First-principles data

Q: What does hybrid DFT (HSE06) give for Ac2BeO4 (P21/c)?
A: The computed energy band gap is 5.48 eV.

Q: What does hybrid DFT (HSE06) give for SiS2-type beryllium chloride?
A: The computed energy band gap is 7.85 eV.

Q: What does DD-RSH-CAM with spin-orbit coupling give for BeGe4Te5 (P3m1)?
A: The computed energy band gap is 0.72 eV.

Q: What does r2SCANh give for GeRe2O6 (P-31m)?
A: The computed energy band gap is 1.13 eV.